CdI2-type hafnium disulfide, uniaxial [0001] strain of -2% | HSE06+D3 | effective mass of electrons: 0.59 m0
ReSTe in No. 216 | HSE06 hybrid DFT | computed energy gap: 0.57 eV
CoAu<sub>5</sub> in No. 123, (001) plane strained biaxially by +0.75% | DFT (PBEsol) | a: 2.860 angstrom | lattice constant c: 11.74 angstrom | ρ: 18.04 g/cc | mean NN distance: 2.754 angstrom | min. Au–1NN distance: 2.649 angstrom | longest Au–X distance (X = first-shell neighbor): 2.907 angstrom
KVSe<sub>2</sub>O<sub>8</sub> in No. 12 | r2SCAN meta-GGA | enthalpy of formation: -1.39 eV/atom
MgCd4Zn3S8 in P3m1, -1.6% uniaxial strain along [0001] | GAM | m<sub>h</sub>* (harmonic average over directions): 0.619 m0
hafnium indium carbide MAX phase, uniaxial [1-100] strain of -1% | r2SCAN meta-GGA | atomic volume: 17.4 Å³ per atom
TiTa<sub>2</sub>Ge<sub>6</sub> in No. 21, uniaxial [001] strain of +1.6% | PET-OMat-S (machine-learned potential) | atomic volume: 16.4 Å³ per atom
Ru<sub>3</sub>Al<sub>2</sub>Si in No. 65, (100) plane strained biaxially by +1.5% | r2SCAN meta-GGA | a: 4.141 angstrom | lattice constant b: 12.70 angstrom | lattice constant c: 2.996 angstrom | ρ: 8.118 g/cc | mean NN distance: 2.540 angstrom | min. Si–1NN distance: 2.522 angstrom
Ba<sub>2</sub>HgSe<sub>2</sub>F<sub>2</sub> in No. 115 | r2SCAN meta-GGA | atomic volume: 25.1 Å³ per atom
Hf<sub>3</sub>NbO<sub>8</sub> in No. 115, -2.25% biaxial strain parallel to (001), zero out-of-plane strain | DFT (PBEsol) (remark: doubtful: the average over energy may be far from the value at the Fermi level itself, and can even change the other way) | electronic DOS in a window of about ±0.4 eV centered on the Fermi energy: 0.311 states/eV per atom
Sr<sub>2</sub>Cu<sub>2</sub>ZrSe<sub>5</sub> in No. 12, uniaxial [010] strain of +1.5% | r2SCAN meta-GGA | strain energy E<sub>s</sub>: 1.618 meV atom⁻¹ | uniaxial tensile stress (negative in compression): 1.510 GPa
YGe<sub>3</sub> in No. 139, in the unit cell of YSi<sub>3</sub> | TM | computed energy gap: 0.00 eV